Q: What does BEEF-vdW give for CaFe2I6 (space group C2/m) (remark: doubtful: it includes the strain energy of another functional's geometry)?
A: The energy of formation is -0.79 eV per atom.

Task: estimate the TASK result for CuF3 (space group No. 12).
Answer: largest spin moment on one atom 1.122 μB

Q: What does HSE12s give for AuCrSe2 (space group No. 160)?
A: The lowest optical phonon at the zone centre (negative if imaginary) is -40.74 cm⁻¹.

Task: estimate the DFT-PBEsol result for MgPtAgIn (space group F-43m).
Answer: lowest optical phonon at the zone centre (negative if imaginary) 84.09 cm⁻¹, electron-phonon coupling constant λ 0.402 and electrons' mean free path at 300 K 14.12 nm

Q: What does DFT-PBEsol give for IrCuAl6 (space group No. 123)?
A: The bulk modulus is 132 GPa.

Task: estimate the MVS result for Ti4Co3Cu (space group No. 47) (shear strain of +4.5% between the [100] and [010] directions).
Answer: net moment 0.22 μB per atom

Q: What does DFT (r2SCAN) give for Sc2GaN3 (space group No. 10) (keeping the Sc2AlN3 lattice)?
A: The computed band gap is 1.00 eV.

Q: What does DFT-PBEsol give for Ni3Zn3Ga (space group No. 166)?
A: The shear modulus (Hill average) is 49.75 GPa, the Young's modulus (Hill average) is 134.1 GPa, the elastic constant C11 is 256.1 GPa, the elastic constant C12 is 113.2 GPa, the elastic constant C13 is 78.00 GPa and the elastic constant C33 is 272.0 GPa.

Q: What does DFT (LDA) give for LaOsH6 (space group R-3m) (remark: doubtful)?
A: The volume is 8.6 Å³ per atom.

Q: What does evGW0@r²SCAN give for Ba5SrSSe3Te2 (space group Cm)?
A: The computed band gap is 3.02 eV.

Q: What does DFT (LDA) give for Ge2Sn (space group No. 129) (keeping the Ni2Sn lattice)?
A: The computed band gap is 0.00 eV.

Task: estimate the hybrid DFT (HSE06) result for Li3PTe4 (space group No. 215).
Answer: mean electron mass 0.69 electron masses